Simulation summary

Calculations on the gas-phase ion-pair formation e⁻ + ZrF4(py) → ZrF4⁻ + pyridine⁺ + e⁻ (py: pyridine) with r²SCAN-D4//ωB97X-D3(BJ) (remark: not checked against measurements) yield a 0 K thermochemical threshold energy of 9.28 eV.
With r²SCAN-D4//ωB97X-D3(BJ), we obtain for the gas-phase dissociative electron attachment e⁻ + InH2Me → InH2⁻ + CH3 (remark: not checked against measurements) a 0 K thermochemical threshold energy of 1.15 eV.
With ωB97M-V//ωB97X-D3(BJ), we obtain for the gas-phase ion-pair formation e⁻ + Hf(vinyl)4 → Hf(vinyl)3⁺ + C2H3⁻ + e⁻ (remark: not checked against measurements) a 0 K thermochemical threshold energy of 8.64 eV.
Calculations on dissociative ionization of gaseous LuF by electron impact to form Lu⁺ + F + 2 e⁻ with CCSD(T)//ωB97X-D3(BJ) (remark: not checked against measurements) yield a 0 K thermochemical threshold energy of 12.58 eV.
Calculations on the gas-phase dissociative electron attachment e⁻ + Rh(hfac)(C2H4) → Rh(C2H4)⁻ + hfac (hfac: hexafluoroacetylacetonato) with r²SCAN-D4//ωB97X-D3(BJ) (remark: not checked against measurements) yield a 0 K thermochemical threshold energy of 3.30 eV.
With CCSD(T)//ωB97X-D3(BJ), we obtain for the gas-phase dissociative ionization e⁻ + SiH3Br → SiH2Br + H⁺ + 2 e⁻ (remark: not checked against measurements) a 0 K thermochemical threshold energy of 17.47 eV.
Calculations on the gas-phase electron-impact dissociative ionization CBr₃ + e⁻ → Br⁺ + CBr₂ + 2e⁻ with PBE0-D3(BJ)//ωB97X-D3(BJ) (remark: not checked against measurements) yield a 0 K thermochemical threshold energy of 14.27 eV.
Calculations on the formation of the CrI₂⁺/I⁻ ion pair (cation rearranged) in electron collisions with free CrI₃ molecules with CCSD(T)//ωB97X-D3(BJ) (remark: not checked against measurements; some of this molecule's thresholds have a large triples correction) yield a 0 K thermochemical threshold energy of 7.68 eV.
With r²SCAN-D4//ωB97X-D3(BJ), we obtain for the gas-phase electron-impact dissociative ionization Co(SiH₃)(CO)₃ + e⁻ → SiH₃⁺ + Co(CO)₃ + 2e⁻ (remark: not checked against measurements; the double hybrid and the other functionals disagree) a 0 K thermochemical threshold energy of 10.65 eV.
Calculations on the gas-phase dissociative electron attachment e⁻ + SiMe(OH) → Si(OH)⁻ + CH3 with ωB97M-V//ωB97X-D3(BJ) (remark: not checked against measurements) yield a 0 K thermochemical threshold energy of 2.92 eV.
With r²SCAN-D4//ωB97X-D3(BJ), we obtain for the gas-phase dissociative electron attachment e⁻ + HfF2(NMe2) → HfF2⁻ + NMe2 (remark: not checked against measurements) a 0 K thermochemical threshold energy of 3.18 eV.
With CCSD(T)//ωB97X-D3(BJ), we obtain for the gas-phase electron-impact dissociative ionization HOI + e⁻ → H⁺ + IO + 2e⁻ (remark: not checked against measurements) a 0 K thermochemical threshold energy of 17.73 eV.